DFT results

formula  space group  case  functional  remark  result  experiment
Ba2PbAs2  Cmc21  -  MACE-MPA-0 (machine-learned potential)  -  volume per atom 35.1 Å³ per atom  -
TiHfCN  Pm, no. 6  ε_[001] = +1.6%, uniaxial  LAK  -  DOS within ~0.4 eV of EF 0.285 states/eV per atom  -
HfSiC2  P3m1, no. 156  -  AM05  -  calculated bandgap 0.90 eV  -
HfZrNb2N4  Pmmm  +0.75% biaxial strain in the (100) plane  DFT (PBE)  -  volume per atom 11.4 Å³ per atom  -
Co3Pd4Ni3  Cm, no. 8  ε_[100] = -2.4%, uniaxial  EAM (force field)  -  volume per atom 12.7 Å³ per atom  -
YScTa2O8  P2  -0.8% biaxial strain in the (001) plane  AM05  doubtful  effective mass of electrons 2.89 m_0  -
KLaSn2O6  P4/mmm  -  DFT (LDA)  -  formation energy from the elements -2.52 eV atom⁻¹  -
Cd4S2SeTe  Pm, no. 6  -  PET-OMAD-S (machine-learned potential)  -  bulk modulus 52 GPa  -
CrCl2  Pnn2  -  SevenNet-0 (machine-learned potential)  -  formation energy from the elements -1.07 eV atom⁻¹  CrCl2 (orthorhombic, Pnnm): formation enthalpy -94.5 kcal/mol, or -1.37 eV/atom (298 K)
AlNbC2  P63mc, no. 186  -  MACE-MPA-0+D3(BJ) (machine-learned potential)  -  stiffness matrix element C44 40.77 GPa; νH 0.355; longitudinal wave velocity of the polycrystalline aggregate 6.513 km s⁻¹; polycrystalline transverse sound velocity 3.086 km s⁻¹; Debye characteristic temperature from elastic data 438.5 K  -
NiAs-type CrSb  -  without spin polarization  DFT (LDA)  doubtful  mean Fermi velocity ⟨vF⟩ 1.922 10⁵ m/s  -
MnSbS3  R-3  -  vdW-DF-C09  -  maximum local spin moment 2.610 μB  -
Cs2HBr  P4/mmm, no. 123  -  DFT (PBE)  -  volume per atom 36.3 Å³ per atom  -
LaBiAl2O6  P42/mcm, no. 132  -  r2SCAN+D3(BJ)  -  calculated bandgap 3.43 eV  -
GeS  R3m, no. 160  biaxially strained by -3% in the (0001) plane  DFT (LDA)  -  ΔE vs. the undeformed cell 14.72 meV/atom; average in-plane normal stress (+ tensile, − compressive) -4.078 GPa  -
Co2Ni3Cu2  R3m  -2% biaxial strain in the (0001) plane  DFT (PBE)  -  relative change in the (0001) interplanar spacing 1.192 %  -